DFT results

When a C atom (bonded to H, 2 C and Co; one of 4 alike) of intact adsorbed CoCp2 on TaN(100) (cubic, clean, distorted) (adsorbed at an areal density of 0.65/nm²) is calculated with RPBE ΔSCF on r²SCAN+rVV10 geometries (remark: its lab check passed, but had no case like this; the thin slab distorts; the surface is metastable, as it has a lower form; partly dissociated, with a bond stretched by over 18%; the slab is probably too thin, so it may be 0.4 eV off), the C 1s BE (vs. EF, one-point calibration to experiment) is 284.21 eV.
When a C atom (in CH3; bonded to 3 H, and to 3 Mo of the surface) of the adsorbed product of the step InMe3 → InMe2* + Me* on p(2×1)-O/Mo(110) (0.5 ML, threefold hollow) (adsorbed at an areal density of 0.89/nm²) is calculated with r²SCAN ΔSCF on r²SCAN+rVV10 geometries (remark: its lab check passed, but had no case like this; the product may have lower forms), the C 1s BE (vs. EF, one-point calibration to experiment) is 283.80 eV.
When a C atom (in CHO2; bonded to H and 2 O) of reacted HCOOH (split into CHO2 (on In) and H (on O)) on fluorinated bixbyite In2O3(111), with 3.4 bridging F per nm² (coverage 0.56 per nm²) is calculated with PBEsol ΔSCF on r²SCAN+rVV10 geometries (remark: its lab check passed, but had no case like this; other products may be lower; less sure, as electrons probably drifted into a level that the hole pulls down), the C 1s BE (vs. E_vac of the adsorbate-free surface, one-point calibration to experiment) is 294.08 eV.
We ran PBEsol ΔSCF on r²SCAN+rVV10 geometries on a C atom (in C2H5Zn; bonded to 3 H and C) of the adsorbed product of the step O-H* + ZnEt2 → O-ZnEt* + C2H6 on chlorinated α-Al₂O₃(0001) (5.1 terminal Cl/nm², 5.1 bridging OH/nm²) (adsorbed at an areal density of 0.73/nm²) (remark: its lab check passed, but had no case like this; the product may have lower forms) and found that its C 1s BE (vs. E_vac of the adsorbate-free surface, one-point calibration to experiment) is 289.92 eV.
We ran r²SCAN ΔSCF on r²SCAN+rVV10 geometries on a C atom (in C2H6In; bonded to 3 H and In; one of 2 alike) of the adsorbed product of the step S-H* + InMe3 → S-InMe2* + CH4 on germanium (100) surface (2×1) whose dimers each carry one hydrogen atom and one SH group, with all the groups on the same side of the row (adsorbed at an areal density of 0.78/nm²) (remark: its lab check passed, but had no case like this; the product may have lower forms) and found that its C 1s BE (vs. E_vac of the adsorbate-free surface, one-point calibration to experiment) is 288.55 eV.
When a C atom (in C6H8N, which has no bond to the surface; bonded to 2 C and N) of reacted aniline (turned into C6H8N (with H from the slab, with no bond to the surface)) on GaN(0001), with OH on three in four of the top Ga atoms and H2O on the rest (coverage 0.95 per nm²) is calculated with HSE06 ΔSCF on r²SCAN+rVV10 geometries (remark: its lab check passed, but had no case like this; the slab has an unscreened polarization field; the surface is metastable, as it has a lower form; the slab's own field lowers the top's lines by roughly 0.2 eV against the substrate's; other products may be lower), the C 1s BE (vs. E_vac of the adsorbate-free surface, one-point calibration to experiment) is 291.39 eV.
We ran r²SCAN ΔSCF on r²SCAN+rVV10 geometries on a C atom (in C5HF6O2; bonded to O and 2 C; one of 2 alike) of reacted hexafluoroacetylacetone (enol) (split into C5HF6O2 (on Ti) and H (on O)) on bare (110) surface of rutile TiO₂ (adsorbed at an areal density of 0.87/nm²) (remark: its lab check passed, but had no case like this; other products may be lower) and found that its C 1s BE (vs. E_vac of the adsorbate-free surface, one-point calibration to experiment) is 293.20 eV.
We ran r²SCAN ΔSCF on r²SCAN+rVV10 geometries on a C atom (in C8H10O2Ru; bonded to 2 H, C and Ru; one of 2 alike) of the adsorbed product of the step Ru(dmbd)(CO)3 → Ru(dmbd)(CO)2* + CO* (dmbd = 2,3-dimethylbutadiene) on Pt(111), with a quarter layer of O in fcc hollows (2×2) (coverage 0.94 per nm²) (remark: its lab check passed, but had no case like this; the program warned about the relaxation's electronic state; the product may have lower forms) and found that its C 1s BE (vs. EF, one-point calibration to experiment) is 283.77 eV.